First-principles data

Within HSE06, BrClH<sub>4</sub>MgO<sub>2</sub> [Cm, monoclinic] is found to have an average volume per atom of 15.2 Å^3/atom.
PbSi4C [Imm2] (-1.2% uniaxial strain along [010]) was studied in PET-OMat-S (machine-learned potential) (remark: without LO-TO splitting), where its highest optical phonon frequency at Γ equals 567 cm⁻¹.